First-principles data

We ran HSE12 on a two-dimensional structure of Mo₂SeTe₃ (P2/m) (2L) and found that its calculated minimum vertical band gap is 1.629 eV.

When a (0001)-oriented Co₃Rh surface (P6₃/mmc) (4.1-Å-thick slab) is calculated with HSE03 (remark: doubtful: it includes the strain energy of another functional's geometry), the surface energy is 1.43 J/m2.

We ran PBEsol+DMFT on a thallium atom occupying an aluminum lattice site (13-fold site) in Al₃FeMn₂ (P4/mmm) (1 of 12 replaced) and found that its largest lasting magnetic moment of any d shell in the paramagnetic regime is 2.843 Bohr magnetons and its max. instantaneous d moment is 3.164 Bohr magnetons.

We ran r2SCAN on Ag₂SbSeTe₂ (Cmc2₁) and found that its E_form is -0.06 eV/atom.